1. Ti5Nb (Cm, no. 8): PET-OMAD-S (machine-learned potential) ΔHf 0.04 eV/atom
2. Ni2SnBi (P-6m2, no. 187), 3 + 3 superlattice: optB88-vdW (remark: doubtful: it includes the strain energy of another functional's geometry) ΔHf -0.13 eV/atom
3. PdNiGe2 (Pmn21): SCAN (remark: doubtful: it includes the strain energy of another functional's geometry) ΔHf -0.39 eV/atom
4. Cd2ZnSe2Te (Imm2, no. 44): PBE ΔHf -0.56 eV/atom
5. WMoP2SbAs (Cm), 1 + 1 superlattice: r2SCAN ΔHf -0.13 eV/atom
6. ordered GaAl0.5In0.5NAs (P3m1, no. 156), 2 + 2 superlattice: PBEsol ΔHf -0.04 eV/atom
7. Mg2CdZnS4 (C2/m): r2SCAN ΔHf -1.16 eV/atom
8. La4Sb2F4BrCl (Pmm2, no. 25), 1 + 1 superlattice: revPBE+D3(BJ) (remark: doubtful: it includes the strain energy of another functional's geometry) ΔHf -2.68 eV/atom
9. Ba3SrSb2 (Immm): optB88-vdW ΔHf -0.95 eV/atom
10. MoWGe2Si2 (Cmmm), 1 + 1 superlattice: PBEsol ΔHf -0.27 eV/atom
11. ordered MnNiSe0.5S0.5Te (P3m1, no. 156), 1 + 1 superlattice: SevenNet-l3i5 (machine-learned potential) (remark: doubtful: it relaxed to a cell whose proportions differ from the given one's by over 8%) ΔHf -0.17 eV/atom
12. Ba2TaSnO6 (R-3m), 2 + 2 superlattice: PBEsol ΔHf -2.64 eV/atom